DFT results

Compound & Symmetry & Functional & Remark & Energy of mixing from SnHg3S4 and SnZn3S4 in the P-43m structure [meV/atom] \\
\hline
HgS₄SnZn₂ & No. 111 & PBEsol & doubtful: the cell and its end members may not have kept one structure & -6.413 \\